Simulation summary

initially bare Si(100), with buckled dimers (p(2×2)), after adsorbing 13.5 I per nm², 1.18 nm² cell by r²SCAN+rVV10 (remark: a rebuilt layer, which a real surface needn't reach) → initial-state mean Bader charge of the surface silicon atoms that go on to bond 1 added I -0.13 e, average Bader charge on surface Si atoms with 1 added I, after surface modification 0.32 e, starting mean length of the surviving Si–Si back bonds at surface Si to which 1 added I will be bonded 2.359 Å, average length of the unbroken Si–Si back bonds after surface modification, for surface Si atoms with 1 added I attached 2.374 Å
(1-102) surface of α-Al2O3 with 12.3 HF per nm² adsorbed on the clean surface, periodic surface cell, 1.22 nm² in area by r²SCAN+rVV10 (remark: a rebuilt layer, which a real surface needn't reach) → initial-state mean Bader charge of the surface aluminum atoms that go on to bond 1 added F 2.59 e, average Bader charge on surface Al atoms with 1 added F, after surface modification 2.60 e, starting mean length of the surviving Al–O back bonds at surface Al to which 1 added F will be bonded 1.902 Å, ⟨d(Al–O)⟩ of the intact back bonds after modification for surface Al bonded to 1 of the added F atoms 1.883 Å
initially bare monoclinic WO3(001), after replacing 2.8 O per nm² by 2 Br each, 1.08 nm² cell by r²SCAN+rVV10 → initial-state mean Bader charge of the surface tungsten atoms that go on to bond 1 added Br 3.12 e, average Bader charge on surface W atoms with 1 added Br, after surface modification 3.02 e, starting mean length of the surviving W–O back bonds at surface W to which 1 added Br will be bonded 1.929 Å, ⟨d(W–O)⟩ of the intact back bonds after modification for surface W bonded to 1 of the added Br atoms 1.908 Å
initially clean GaAs(110) with 0.7 adsorbed HCl molecules per nm², periodic surface cell, 1.35 nm² in area by r²SCAN+rVV10 → initial-state mean Bader charge of the surface gallium atoms that go on to bond 1 added Cl 0.68 e, average Bader charge on surface Ga atoms with 1 added Cl, after surface modification 0.99 e, starting mean length of the surviving Ga–As back bonds at surface Ga to which 1 added Cl will be bonded 2.416 Å, ⟨d(Ga–As)⟩ of the intact back bonds after modification for surface Ga bonded to 1 of the added Cl atoms 2.468 Å
initially bare α-quartz SiO2(0001), closed by siloxane bridges, after replacing 4.9 O per nm² by 2 Cl each, 1.44 nm² cell by r²SCAN+rVV10 (remark: a rebuilt layer, which a real surface needn't reach) → mean Bader charge before the modification, lifted surface Si bonded to 2 Cl of the added atoms 3.35 e, average Bader atomic charge after the modification, for lifted surface Si bonded to 2 of the added Cl 3.22 e, ⟨d(Si–O)⟩ before modification (unbroken back bonds, lifted surface Si bound to 2 added Cl) 1.605 Å, average length of the intact Si–O back bonds after surface modification (lifted surface Si bonded to 2 added Cl) 1.611 Å
surface obtained by adsorbing 7.0 HBr per nm² on the bare (001) face of anatase TiO2, periodic surface cell, 1.28 nm² in area by r²SCAN+rVV10 (remark: a rebuilt layer, which a real surface needn't reach; the starting surface has a lower form) → mean Bader charge before the modification, lifted surface O bonded to 2 H of the added atoms -1.10 e, average Bader atomic charge after the modification, for lifted surface O bonded to 2 of the added H -1.24 e, ⟨d(O–Ti)⟩ before modification (unbroken back bonds, lifted surface O bound to 2 added H) 2.194 Å, average length of the intact O–Ti back bonds after surface modification (lifted surface O bonded to 2 added H) 2.081 Å
initially clean Cu2O(111) with 7.3 adsorbed HBr molecules per nm², periodic surface cell, 1.24 nm² in area by r²SCAN+rVV10 (remark: a rebuilt layer, which a real surface needn't reach) → mean Bader charge before the modification, lifted surface Cu bonded to 3 Br of the added atoms 0.53 e, average Bader atomic charge after the modification, for lifted surface Cu bonded to 3 of the added Br 0.53 e, ⟨d(Cu–O)⟩ before modification (unbroken back bonds, lifted surface Cu bound to 3 added Br) 1.802 Å, average length of the intact Cu–O back bonds after surface modification (lifted surface Cu bonded to 3 added Br) 2.127 Å
initially adsorbate-free β-Si3N4(0001) surface in a rearranged configuration, at an adsorbed HF loading of 6.0/nm², periodic surface cell, 1.50 nm² in area by r²SCAN+rVV10 (remark: a rebuilt layer, which a real surface needn't reach) → initial-state mean Bader charge of the surface nitrogen atoms that go on to bond 1 added H -2.34 e, average Bader charge on surface N atoms with 1 added H, after surface modification -2.01 e, starting mean length of the surviving N–Si back bonds at surface N to which 1 added H will be bonded 1.745 Å, ⟨d(N–Si)⟩ of the intact back bonds after modification for surface N bonded to 1 of the added H atoms 1.703 Å
O/ZrN(100) with 2.4 O atoms nm⁻² adsorbed on the originally clean surface, periodic surface cell, 0.84 nm² in area by r²SCAN+rVV10 (remark: a rebuilt layer, which a real surface needn't reach) → initial-state mean Bader charge of the surface zirconium atoms that go on to bond 1 added O 1.99 e, average Bader charge on surface Zr atoms with 1 added O, after surface modification 2.26 e, starting mean length of the surviving Zr–N back bonds at surface Zr to which 1 added O will be bonded 2.268 Å, ⟨d(Zr–N)⟩ of the intact back bonds after modification for surface Zr bonded to 1 of the added O atoms 2.323 Å
non-crystalline Si2N2O with surface densities of 1.7 NH2, 3.4 OH and 3.4 NH per nm², after adsorbing 5.1 HF per nm², periodic surface cell, 1.18 nm² in area by r²SCAN+rVV10 (remark: a rebuilt layer, which a real surface needn't reach; one patch of a glass that a learned potential made; the starting surface has a lower form) → initial-state mean Bader charge of the surface nitrogen atoms that go on to bond 1 added H -2.31 e, average Bader charge on surface N atoms with 1 added H, after surface modification -1.92 e, starting mean length of the surviving N–Si back bonds at surface N to which 1 added H will be bonded 1.735 Å, ⟨d(N–Si)⟩ of the intact back bonds after modification for surface N bonded to 1 of the added H atoms 1.709 Å
hydroxyl-terminated MgO(111) slab (13.1 bridging OH/nm²) that has adsorbed 8.7 HCl/nm², periodic surface cell, 0.92 nm² in area by r²SCAN+rVV10 (remark: a rebuilt layer, which a real surface needn't reach) → mean Bader charge before the modification, lifted surface O bonded to 1 H of the added atoms -1.43 e, average Bader atomic charge after the modification, for lifted surface O bonded to 1 of the added H -1.29 e
tetragonal SrTiO3(001) surface with SrO termination, bare to begin with, plus 5.0 adsorbed HBr per nm², periodic surface cell, 1.21 nm² in area by r²SCAN+rVV10 (remark: a rebuilt layer, which a real surface needn't reach) → initial-state mean Bader charge of the surface strontium atoms that go on to bond 1 added Br 1.61 e, average Bader charge on surface Sr atoms with 1 added Br, after surface modification 1.60 e, starting mean length of the surviving Sr–O back bonds at surface Sr to which 1 added Br will be bonded 2.674 Å, ⟨d(Sr–O)⟩ of the intact back bonds after modification for surface Sr bonded to 1 of the added Br atoms 2.677 Å